When TaMoRu3Co3 (P-4m2) (+1.5% shear strain between [100] and [001]) is calculated with DFT (r2SCAN), the DOS within ~0.2 eV of EF is 0.845 states/eV per atom, the total energy per atom referenced to zero strain is 1.759 meV/atom and the shear stress τ is 2.867 GPa.
We ran DFT-PBEsol on YSc2Sn4 (Immm) and found that its DOS within ~0.2 eV of EF is 0.516 states/eV per atom, its GH is 15.31 GPa, its Hill-averaged Young's modulus is 42.58 GPa, its VRH Poisson's ratio is 0.391, its polycrystalline P-wave velocity is 3.695 km/s and its polycrystalline shear wave velocity is 1.567 km/s.
When AlSH (P-6m2) is calculated with DFT (r2SCAN), the DOS within ~0.2 eV of EF is 0.130 states/eV per atom.
When the thallium indium selenide TlInSe (C2/m) (under biaxial strain of +1.5% in the (001) plane, other dimensions fixed) is calculated with DFT-PBEsol, the DOS within ~0.2 eV of EF is 0.233 states/eV per atom, the total energy per atom referenced to zero strain is 1.613 meV/atom and the average in-plane stress (tensile positive) is 0.845 GPa.
We ran optPBE-vdW on intermetallic Ta3VCo2 (Fmm2) (+1.5% [001] uniaxial strain, lateral dimensions fixed) and found that its DOS within ~0.2 eV of EF is 0.980 states/eV per atom, its total energy per atom referenced to zero strain is 3.202 meV/atom and its σ (uniaxial, tension positive) is 4.542 GPa.
When yttrium monoselenide (F-43m) is calculated with DFT-PBEsol, the DOS within ~0.2 eV of EF is 0.579 states/eV per atom, the mean Fermi velocity ⟨vF⟩ is 5.317 10⁵ m/s, the GH is 6.64 GPa, the Hill-averaged Young's modulus is 19.15 GPa, the energy relative to the rock-salt phase is 497.7 meV/atom and the VRH Poisson's ratio is 0.443.
When the vanadium chromium germanide V3Cr3Ge2 (R32) is calculated with DFT-PBEsol, the DOS within ~0.2 eV of EF is 0.484 states/eV per atom.
When In2B3P2Sb3 (R3m) is calculated with DFT (r2SCAN), the DOS within ~0.2 eV of EF is 0.214 states/eV per atom.